Task: estimate the GGA-PBEsol result for a neutral Zr-on-Ta antisite in Ta₂ZrHfGe₂ [I4mm] (30-atom cell, chemical potentials of the pure elements).
Answer: formation energy E_f 0.07 eV

Task: estimate the vdW-DF2 result for neutral interstitial O in Pb₆S₂SeTe₃ [C2] (36-atom cell, chemical potentials of the pure elements) (remark: doubtful: it includes the strain energy of another functional's geometry).
Answer: formation energy E_f 0.52 eV

Q: What does HSE06+D3(BJ) give for a neutral S vacancy (next to 2 Nb and 1 V) in V₂WNbS₈ [Pmm2] (24-atom cell, chemical potentials of the pure elements) (remark: doubtful: it includes the strain energy of another functional's geometry)?
A: The formation energy E_f is 3.15 eV.

Task: estimate the r2SCAN+D4 result for a neutral S vacancy (site 2 of 2) in Ga₂HgS₂Se₂ [P1] (35-atom cell, chemical potentials of the pure elements) (remark: doubtful: it includes the strain energy of another functional's geometry).
Answer: formation energy E_f 2.40 eV

Task: estimate the MACE-MPA-0 (machine-learned potential) result for a neutral Ca vacancy (8-fold site) in Ca2PtGe2 [C2/m] (30-atom cell, from the pure elements).
Answer: formation energy E_f 2.57 eV

Q: What does LDA give for a neutral Zr vacancy (8-fold site) in Zr10Ga3Sb3 [P-62m] (32-atom cell, from the pure elements) (remark: doubtful: it includes the strain energy of another functional's geometry)?
A: The formation energy E_f is 2.66 eV.

Q: What does r²SCAN give for a neutral N vacancy (site 2 of 4) in AlSc₄Y₂N₇ [R-3m] (42-atom cell, chemical potentials of the pure elements)?
A: The formation energy E_f is 3.78 eV.

Task: estimate the MACE-MPA-0 (machine-learned potential) result for neutral interstitial H in MgCa₃Ba₄ [P4/mmm] (32-atom cell, chemical potentials of the pure elements) (remark: doubtful: it relaxed to a cell whose proportions differ from the given one's by over 8%).
Answer: formation energy E_f -0.78 eV

Task: estimate the rev-vdW-DF2 result for neutral interstitial N in Ga₂Mg₄N [I4₁/amd] (28-atom cell, chemical potentials of the pure elements) (remark: doubtful: it includes the strain energy of another functional's geometry).
Answer: formation energy E_f -0.56 eV

Q: What does r²SCAN give for a neutral Pt-on-Cu antisite in PtCuAl2 [Fm-3m] (32-atom cell, from the pure elements)?
A: The formation energy E_f is -1.18 eV.

Task: estimate the HSE result for a neutral Ag vacancy (site 4 of 7) in AuAg12Sn3 [Amm2] (32-atom cell, from the pure elements) (remark: doubtful: it includes the strain energy of another functional's geometry).
Answer: formation energy E_f 0.52 eV

Q: What does SOGGA give for neutral interstitial Ga in GaTlO₂ [Ima2] (32-atom cell, chemical potentials of the pure elements) (remark: doubtful: it includes the strain energy of another functional's geometry)?
A: The formation energy E_f is 2.29 eV.

Q: What does r2SCAN+SOC give for a neutral Al-on-Pt antisite in Al₂ZnPtY [I4mm] (25-atom cell, chemical potentials of the pure elements)?
A: The formation energy E_f is 1.86 eV.

Task: estimate the r²SCAN result for a neutral Se-on-Te antisite in SnGeSeTe [Pm] (32-atom cell, from the pure elements) (remark: doubtful: it includes the strain energy of another functional's geometry).
Answer: formation energy E_f -0.34 eV

Task: estimate the r²SCAN result for neutral interstitial O in SnRhHf [P-62c] (36-atom cell, chemical potentials of the pure elements) (remark: doubtful).
Answer: formation energy E_f -3.17 eV

Task: estimate the LDA result for neutral interstitial In in In₂Y₆CO [Fm-3m] (30-atom cell, chemical potentials of the pure elements) (remark: doubtful: it includes the strain energy of another functional's geometry).
Answer: formation energy E_f 2.43 eV